Calculated properties

Compound, Case, Method, Remark, Isotropic hyperfine parameter a(⁶⁹Ga) [MHz], Ga-69 dipolar hyperfine constant A_dip (A∥ = A_iso + 2A_dip) [MHz]
beta-gallium sesquioxide, "Ge-Fe pair (Ge_Ga–Fe_Ga), charge 0, spin 2, on the Ga site with 4 O at a mean 1.84 Å and the Ga site with 6 O at a mean 2.00 Å, about C1 symmetry, nucleus: Ga with 4 O at 1.81 to 1.86 Å, 3.36 Å from the atom with the most spin", r2SCAN on HSE06 geometries, the isotropic part lacks core polarization; in a test radical the isotropic part was over 25% off the all-electron value, 12.1, 0.66